DFT results

Compound & Case & Theory & Remark & Largest-magnitude change in C-N bond length on adsorption (signed) [Å] \\
\hline
SiH2(NMe2)2 adsorbed on Ru(0001), with a quarter layer of O in hcp hollows (2×2) & non-dissociative adsorption, θ = 0.99 nm⁻² & r2SCAN+rVV10 & at best metastable, as a reacted form is lower in r2SCAN+rVV10; a bond of the surface opens & 0.027 \\